Computed values

r²SCAN predicts that the Er-Sc-Ni compound ErScNi [Pmc21] has an average volume per atom of 20.4 Å^3/atom.